We ran DD-r2SCANH on a cobalt substitutional on tin in cubic BaSnO₃ (space group Pm3̄m, No. 221) (substituted fraction x = 1/8) and found that its calculated electronic gap between occupied and empty levels is 2.624 eV, its net spin magnetic moment per cell is 5 Bohr magnetons and its largest single-site spin moment (m_max) is 3.469 Bohr magnetons.
We ran WC on In2Ga2P3Sb (space group P3m1) (remark: doubtful: the k-points may have missed a band edge, or a crossing of bands) and found that its calculated electronic gap between occupied and empty levels is 0.199 eV.
When a phosphorus substitutional on sulfur in Mo₂SSe₂Te (space group P6̄m2, No. 187) (with 12.5% phosphorus) is calculated with HSE06+D3(BJ), the calculated electronic gap between occupied and empty levels is 0.000 eV.
When a nitrogen substitutional on oxygen (5-fold site) in Ba₃NiGe₂O₈ (space group P3̄m1, No. 164) (substituted fraction x = 1/16) is calculated with DSH, the calculated electronic gap between occupied and empty levels is 2.735 eV, the net spin magnetic moment per cell is 5 Bohr magnetons and the largest single-site spin moment (m_max) is 1.865 Bohr magnetons.
We ran hybrid DFT (HSE06) on Na substituting for Mg (site 2 of 2) in MgBiO3 (space group R3) (1 in 8) and found that its calculated electronic gap between occupied and empty levels is 1.093 eV, its net spin magnetic moment per cell is 1 Bohr magnetons and its largest single-site spin moment (m_max) is 0.185 Bohr magnetons.
When a neutral vacancy on the tantalum sublattice in TaFe₂Al (space group P4/mmm, No. 123) (calculated in a cell of 32 atoms) is calculated with hybrid DFT (HSE06), the calculated electronic gap between occupied and empty levels is 0.000 eV.
We ran DD-r2SCANH on a silver substitutional on titanium in anatase (TiO₂) (substituted fraction x = 1/10) and found that its calculated electronic gap between occupied and empty levels is 1.911 eV, its net spin magnetic moment per cell is 1 Bohr magnetons and its largest single-site spin moment (m_max) is 0.357 Bohr magnetons.
When a neutral Se vacancy in K2Na2SSe (space group P4mm) (48-atom cell) is calculated with DD-r2SCANH, the calculated electronic gap between occupied and empty levels is 2.372 eV.
When the neutral copper interstitial in CdSn₃Se₄ (space group R3̄m, No. 166) (calculated in a cell of 32 atoms) is calculated with hybrid DFT (HSE06), the calculated electronic gap between occupied and empty levels is 0.000 eV.
When Pb₃CdSeTe₃ (space group Pmmm, No. 47) is calculated with hybrid DFT (HSE06), the calculated electronic gap between occupied and empty levels is 0.099 eV.
We ran DD-RSH-CAM on the neutral lithium interstitial in NaAgCl₆ (space group P1̄, No. 2) (calculated in a cell of 32 atoms) and found that its calculated electronic gap between occupied and empty levels is 0.824 eV, its net spin magnetic moment per cell is 1 Bohr magnetons and its largest single-site spin moment (m_max) is 0.419 Bohr magnetons.
We ran GW (G0W0 from r2SCAN) on a neutral phosphorus-on-cobalt antisite in KH₂CoPO₅ (space group Pmn2₁, No. 31) (calculated in a cell of 40 atoms) and found that its calculated electronic gap between occupied and empty levels is 1.526 eV.
When a neutral vacancy on the aluminum sublattice (site 1 of 3) in Al₆PAs₅ (space group P4̄m2, No. 115) (calculated in a cell of 48 atoms) is calculated with AK13, the calculated electronic gap between occupied and empty levels is 0.000 eV.
When In₂Ga₂PAs₃ (space group Cmm2, No. 35) is calculated with SG4, the calculated electronic gap between occupied and empty levels is 0.114 eV.
When an antimony substitutional on tellurium in Pb₄Se₃Te (space group Cmmm, No. 65) (substituted fraction x = 1/4) is calculated with DFT (LDA), the calculated electronic gap between occupied and empty levels is 0.000 eV.
When CaMgP (space group I4/mmm, No. 139) is calculated with hybrid DFT (HSE06), the calculated electronic gap between occupied and empty levels is 0.146 eV.